Calculated properties

amorphous Se₈₂Sb₁₁S₇ | r²SCAN+rVV10 | average coordination number: 2.120 | energy of formation: 0.018 eV/atom
amorphous Se₈₈Sb₁₂ | r²SCAN+rVV10 | average coordination number: 2.125 | energy of formation: 0.006 eV/atom
amorphous Se₅₁.₁Sb₂₀S₁₇.₉Ge₁₁ | a learned potential | average coordination number: 2.460
amorphous Sb24Se76 | r²SCAN+rVV10 | average coordination number: 2.260
amorphous Se₅₅Te₂₃Sb₁₇Ge₅ | r²SCAN+rVV10 | average coordination number: 2.350 | energy of formation: -0.055 eV/atom
amorphous Sb13Ge9S55.4Te22.6 | a learned potential | average coordination number: 2.340
amorphous As21Sb16Se50Te13 | r²SCAN+rVV10 | average coordination number: 2.405
amorphous S₈₀Si₁₁Sb₉ | a learned potential (remark: the network and its density may be an artifact of the potential) | average coordination number: 2.316
amorphous Sb18S36Se27Te19 | r²SCAN+rVV10 | average coordination number: 2.205 | energy of formation: -0.027 eV/atom
amorphous Se₆₆Sb₁₉As₁₅ | r²SCAN+rVV10 | average coordination number: 2.380
amorphous S₆₆.₆Sb₁₆Si₁₀Te₇.₄ | a learned potential (remark: the network and its density may be an artifact of the potential) | average coordination number: 2.373